DFT results

| Crystal | Symmetry | Method | Result |
|---|---|---|---|
| VMnRuZn | F$\bar{4}$3m, no. 216 | r2SCAN meta-GGA | reflectivity (450 nm) 54 %; reflectivity (550 nm) 52 %; reflectivity (633 nm) 51 %; reflectivity (650 nm) 51 % |
| BaNi$_5$InP$_2$ | P4/mmm, no. 123 | r2SCAN meta-GGA | unscreened plasma energy of the conduction electrons 4.17 eV; minimum unscreened plasma energy over polarizations 2.53 eV; lowest plasmon frequency 13.19 eV; plasmonic figure of merit −ε′/ε″ at 633 nm 0.24; solar absorptivity of the opaque material 44 %; luminous transmittance of a 10 nm thick film 37 % |
| SnPO$_4$ | P2$_1$/c, no. 14 | r2SCAN meta-GGA | bulk modulus 53 GPa |
| SnSb$_3$Se$_6$ | P2$_1$/m, no. 11 | r2SCAN+rVV10 | computed SOC-corrected band gap 0.00 eV |